Simulation summary

## LiTlCdCl$_4$ in Cmc2$_1$, no. 36
r2SCAN meta-GGA results
mass density: 4.34 g/cc
cohesive energy of the solid: 2.93 eV per atom

## K$_3$As in P6$_3$/mmc, no. 194
r2SCAN meta-GGA results
mass density: 2.15 g/cc
energy relative to competing phases: -96 meV/atom
cohesive energy of the solid: 1.82 eV per atom
experimental value: density 2.14 g/cm³

## KNiMnF$_6$ in Imma, no. 74
r2SCAN+U results
mass density: 3.31 g/cc

## U$_4$Ru$_7$As$_6$ in Im$\bar{3}$m, no. 229
r2SCAN meta-GGA results
mass density: 12.04 g/cc
energy relative to competing phases: -77 meV/atom
cohesive energy of the solid: 5.61 eV per atom
density of states at the Fermi level: 0.45 per eV per atom